Computed values

formula, symmetry, system, method, remark, result
Fe4VS4, I4/m, -, MACE-MPA-0 (machine-learned potential), -, E_f -0.39 eV atom⁻¹
ZnIrSrO5, C2/c, -, HSE06, -, average DOS within approximately ±0.4 eV of the Fermi level 0.009 states/eV per atom; largest on-site spin moment 1.386 μB
ZnCs2Si, Cmcm, -, vdW-DF3-opt1, -, m_h* (harmonic average over directions) 0.522 m₀
Ni3Pt (11-20), R-3m, film thickness 3.9 Å, LDA, -, average DOS within approximately ±0.2 eV of the Fermi level 1.999 states/eV per atom; spin polarisation near the Fermi level -72.95 %; largest on-site spin moment 0.840 μB
Cu3CsS2, P-3m1, "chlorine atom occupying a sulfur lattice site (ClS), site fraction 1/12", WC, doubtful: it includes the strain energy of another functional's geometry, substitution energy E_sub 1.30 eV
antifluorite dimagnesium germanide, -, "yttrium atom occupying a magnesium lattice site (YMg), site fraction 1/32", r2SCAN, -, length of lattice vector a 6.392 Å; ⟨d⟩ from the doped site to its 4 NNs 2.811 Å; change in cell volume per atom 1.205 %
ordered In0.375Ga0.625Se0.5S0.5, Pm, "sheet, 1L nanosheet", HISS, doubtful, E_vac − E_VBM 6.75 eV
thortveitite (scandium pyrosilicate), -, "lead atom occupying a scandium lattice site (PbSc), site fraction 1/6", PBEsol, -, calculated largest eigenvalue gap in the neighborhood of the Fermi level 3.141 eV; calculated occupied-unoccupied gap 0.208 eV
NiSc5Mg4 (110), P4/mmm, film thickness 9.0 Å, PBEsol, -, average DOS within approximately ±0.2 eV of the Fermi level 1.273 states/eV per atom; spin polarisation near the Fermi level 4.77 %; largest on-site spin moment 0.116 μB
ZrLu2O5 (010), Cmcm, film thickness 10.9 Å, r²SCAN+D3(BJ)-ATM, -, E_vac − E_CBM 3.10 eV
Co3Ir3Ru, P6_3/m, "neutral vacant iridium site (VIr), 28-atom supercell", r2SCAN, doubtful, total spin magnetic moment of the cell 28.63 μB
ordered Cs0.2Rb0.8F, C2/m, "neutral cesium antisite on the rubidium site (CsRb) (site 2 of 2), 30-atom supercell", HSE06, -, average outward movement of the atoms coordinating the defect site 0.088 Å; max. displacement of host atoms 0.115 Å
AlRu2Si, P4/mmm, -, LDA, -, average DOS within approximately ±0.4 eV of the Fermi level 0.456 states/eV per atom
tantalum disulphide, -, "arsenic atom occupying a sulfur lattice site (AsS) in a sheet, x_As = 4.17%", r2SCAN, "doubtful: the cells may differ in a second way, such as a distortion that only some of them made, so their differences needn't come from the stated change", work function φ 6.02 eV
TaRh2, Cmmm, "(100) surface, 5.8 Å film", PBEsol, -, work function φ 4.76 eV
Cu3VZr2, R-3m, -, PBEsol+SOC, -, average DOS within approximately ±0.4 eV of the Fermi level 1.139 states/eV per atom; largest on-site spin moment 1.133 μB; highest atom-resolved orbital moment m_L in absolute value 0.022 μB